Computed values

Formula & Space group & Case & Functional & Remark & Result \\
\hline
cubic iridium & Fm$\bar{3}$m, no. 225 & kink in the A-type step on the (111) surface, unreconstructed, from the vicinal (9 7 13) surface with kinks 6.8 Å apart and terraces 9.1 Å wide & RPBE on rescaled PBEsol geometries & the same calculation in r2SCAN+rVV10 missed its lab check; not converged with the slab's thickness or the k-mesh & kink formation energy E$_k$ 220 meV; inverse linear density of thermal kinks estimated at 25 °C with no kink–kink interaction 710 nm; inverse linear density of thermal kinks estimated at 200 °C with no kink–kink interaction 30 nm; inverse linear density of thermal kinks estimated at 400 °C with no kink–kink interaction 6.3 nm \\
cubic ruthenium aluminide & Pm$\bar{3}$m, no. 221 & step kink (step edge ∥ [1$\bar{1}$1]) on the (110) surface, unreconstructed, from the vicinal (6 5 -2) surface with kinks 8.6 Å apart and terraces 8.0 Å wide, the sort of kink that has 0.5 fewer Al atoms than the crystal and its terraces would have & PBEsol & not checked against measurements; not converged with the slab's thickness or the k-mesh; negative in at least one functional, perhaps from numerical error or the kinks' interaction; may include a rearrangement that the flat terrace's cell can't make; depends on the convention for the step's length, here its perpendicular projection & E$_f$(kink) with each chemical potential halfway between its elemental limits 958 meV \\